Computed values

At the DFT (r2SCAN) level, O6SbScSr2 (space group #14) shows a 3d orbital population per Sc atom (occupied states) of 1.3, an occupied Sc 3d band center relative to the valence band maximum of -2.45 eV, a 5s orbital population per Sb atom (occupied states) of 0.7, an occupied Sb 5s band center relative to the valence band maximum of -7.37 eV, a 5p orbital population per Sb atom (occupied states) of 1.1 and an occupied Sb 5p band center relative to the valence band maximum of -4.19 eV.
At the DFT (r2SCAN) level, Ba13Ca3 (space group Amm2) shows a 5p orbital population per Ba atom (occupied states) of 6.0 and a centroid of the occupied Ba 5p PDOS (EF = 0) of -14.67 eV.